Simulation summary

## α-cristobalite SiO₂(101) with a single-silanol density of 4.9 nm⁻², band of the O-H stretch of weakly hydrogen-bonded OH bonded to Si (one mode per cell) at the reacting site before the step O-H* + Si(nPr)Cl3 → O-SiCl3* + C3H8, A_cell = 1.6 nm²
r2SCAN+rVV10 results
remark: such values missed their lab check in r2SCAN+rVV10; rough for a hydrogen-bonded group
anharmonicity-corrected wavenumber (Morse model): 3500 cm⁻¹

## hydroxylated α-Al2O3(0001), with 15.3 bridging OH per nm², band of the O-H stretch of weakly hydrogen-bonded OH bonded to two Al (3 modes per cell) at the reacting site after the step O-H* + HfCl4 → O-HfCl3* + HCl, 1.4 nm² cell
r2SCAN+rVV10 results
remark: such values missed their lab check in r2SCAN+rVV10; the product may have lower forms; rough for a hydrogen-bonded group
anharmonicity-corrected wavenumber (Morse model): 3517 cm⁻¹

## Si(100)-(2×1), with one NH2 and one H on each dimer, and every NH2 on the same side of the row, band of the antisymmetric N-H stretch of weakly hydrogen-bonded NH2 bonded to Si (one mode per cell) at the reacting site after the step N-H* + SiMe3(NMe2) → N-SiMe3* + HNMe2, 1.2 nm² cell
r2SCAN+rVV10 results
remark: the product may have lower forms; rough for a hydrogen-bonded group
anharmonicity-corrected wavenumber (Morse model): 3418 cm⁻¹

## β-Si3N4(0001) with 6.0 NH2 and 6.0 NH per nm², band of the antisymmetric N-H stretch of weakly hydrogen-bonded NH2 bonded to Si (one mode per cell) at the reacting site after the step N-H* + SiH3(NiPr2) → N-SiH3* + HNiPr2, 1.5 nm² cell
r2SCAN+rVV10 results
remark: such values missed their lab check in r2SCAN+rVV10; the product may have lower forms; rough for a hydrogen-bonded group
anharmonicity-corrected wavenumber (Morse model): 3441 cm⁻¹

## AlN(0001), with OH on three in four of the top Al atoms and H2O on the rest, band of the O-H stretch of hydrogen-bonded OH2 bonded to Al (the highest in wavenumber of 6 such; one mode per cell), 1.0 nm² cell
r2SCAN+rVV10 results
remark: the slab has an unscreened polarization field; noisy force constants; rough for a hydrogen-bonded group
anharmonicity-corrected wavenumber (Morse model): 3080 cm⁻¹

## amorphous InGaZnO₄ slab bearing 6.9 OH per square nanometer of surface, band of the O-H stretch of hydrogen-bonded OH bonded to Ga and In (one mode per cell), A_cell = 1.2 nm²
r2SCAN+rVV10 results
remark: such values missed their lab check in r2SCAN+rVV10; one small patch, and a learned potential made the glass; rough for a hydrogen-bonded group
anharmonicity-corrected wavenumber (Morse model): 3110 cm⁻¹

## hydroxylated wurtzite ZnO(10-10), with 3.0 terminal OH, 3.0 bridging OH and 3.0 H2O per nm², band of the O-H stretch of hydrogen-bonded OH bonded to three Zn (4 modes per cell), 1.3 nm² cell
r2SCAN+rVV10 results
remark: such values missed their lab check in r2SCAN+rVV10; rough for a hydrogen-bonded group
anharmonicity-corrected wavenumber (Morse model): 2880 cm⁻¹

## GaN(0001), with OH on three in four of the top Ga atoms and H2O on the rest, band of the O-H stretch of hydrogen-bonded OH bonded to Ga (one mode per cell), 1.0 nm² cell
r2SCAN+rVV10 results
remark: the slab has an unscreened polarization field; rough for a hydrogen-bonded group
anharmonicity-corrected wavenumber (Morse model): 3439 cm⁻¹